Simulation summary

formula & symmetry & method & remark & enthalpy of formation [eV per atom] \\
\hline
Bi$_2$O$_2$Sr$_2$Te$_3$ & C2/m, No. 12 & PBEsol & - & -1.4 \\
CHf$_3$N$_3$Zr & Pm$\bar{3}$m, No. 221 & LDA & doubtful: it includes the strain energy of another functional's geometry & -1.9 \\